Simulation summary

* CH2CH(ads) on Si-terminated TiSi2(111), C54 phase: rev-vdW-DF2 shortest bond from adsorbate C to surface Si 1.81 Å, shortest bond from adsorbate C to surface Ti 2.24 Å, longest C-H bond length within the adsorbate 1.11 Å, C-C bond length within the adsorbate 1.47 Å
* C2H5 adsorbed on the Si-terminated (10-11) surface of hexagonal MoSi2: rev-vdW-DF2 shortest bond from adsorbate C to surface Si 1.91 Å, C-H bond length within the adsorbate 1.10 Å, C-C bond length within the adsorbate 1.53 Å
* CHNH2 adsorbed on the Co/Si-terminated CoSi2(110) surface: rev-vdW-DF2 shortest bond from adsorbate C to surface Si 1.86 Å, shortest bond from adsorbate C to surface Co 2.00 Å, shortest bond from adsorbate N to surface Co 2.05 Å, C-H bond length within the adsorbate 1.09 Å, C-N bond length within the adsorbate 1.41 Å, N-H bond length within the adsorbate 1.02 Å
* cyclo-C(CCH)CCHCHCH adsorbed on the Ni/Si-terminated NiSi(111) surface: rev-vdW-DF2 shortest bond from adsorbate C to surface Si 1.83 Å, shortest bond from adsorbate C to surface Ni 2.09 Å, longest C-C bond length within the adsorbate 1.49 Å
* C2H4 on the Si-terminated (111) surface of NiSi2: rev-vdW-DF2 shortest bond from adsorbate C to surface Si 1.95 Å, C-H bond length within the adsorbate 1.10 Å, C-C bond length within the adsorbate 1.57 Å
* MeCp adsorbed on Si-terminated PtSi(011) (axes b < a < c): rev-vdW-DF2 shortest bond from adsorbate C to surface Si 1.94 Å, shortest bond from adsorbate C to surface Pt 2.29 Å, longest C-C bond length within the adsorbate 1.53 Å
* CH2NC on CsCl-structured RuSi(110), mixed Ru/Si termination: rev-vdW-DF2 shortest bond from adsorbate C to surface Si 1.85 Å, shortest bond from adsorbate C to surface Ru 2.04 Å, shortest bond from adsorbate N to surface Ru 2.12 Å, longest C-N bond length within the adsorbate 1.35 Å, C-H bond length within the adsorbate 1.09 Å
* CH2CHC on Co/Si-terminated CoSi(100) in the presence of preadsorbed silicon (15.4 × 10¹⁴ atoms/cm²), A = 1.17 nm²: rev-vdW-DF2 shortest bond from adsorbate C to surface Si 1.89 Å, longest C-C bond length within the adsorbate 1.48 Å, longest C-H bond length within the adsorbate 1.10 Å
* CCN(ads) on IrSi(011) (b < a < c setting) with outermost Si layer: rev-vdW-DF2 shortest bond from adsorbate C to surface Si 1.87 Å, shortest bond from adsorbate C to surface Ir 2.16 Å, shortest bond from adsorbate N to surface Si 1.89 Å, C-C bond length within the adsorbate 1.35 Å, C-N bond length within the adsorbate 1.22 Å